PBEsol predicts that FeCoPt2 (Fm-3m) (remark: not the ground state) has an E_form of 0.0 eV per atom.
LDA predicts that ordered AlSe0.75S0.25 (P3m1) (remark: doubtful: it includes the strain energy of another functional's geometry) has an E_form of -0.7 eV per atom.
PBE predicts that InGaAlP3 (Cm) (+1.5% biaxial strain in the (100) plane) has a longest Ga bond length in the first coordination shell of 2.437 angstrom and an out-of-plane strain normal to (100) of -0.822 %.
PET-OMat-S (machine-learned potential) predicts that NbMo5N6 (P-3m1) has a Hill-averaged shear modulus GH of 206.9 GPa, a Young's modulus (Voigt–Reuss–Hill average) of 514.6 GPa, an elastic modulus C11 of 514.0 GPa, an elastic modulus C12 of 203.5 GPa, an elastic modulus C13 of 217.5 GPa and an elastic modulus C33 of 753.6 GPa.
PET-OMat-S (machine-learned potential) gives MnFePt4Al2 (R-3m) a lowest ω_opt(Γ) (< 0 if imaginary) of -26.87 cm^-1.
WC predicts that NdGa3 (Pm-3m) has a total magnetic moment per atom of 0.0 μ_B/atom.
MACE-MPA-0 (machine-learned potential) gives PdCo3GeSi (Pmma) a lowest ω_opt(Γ) (< 0 if imaginary) of -67.18 cm^-1.
PBE predicts that MoCrSb4 (P2) ((010) biaxial strain, ε = -3%) (remark: doubtful) has a density of electronic states g(E) within roughly 0.4 eV on either side of the Fermi level of 0.631 states/eV per atom and an E(ε) − E(0) of 25.64 meV/atom.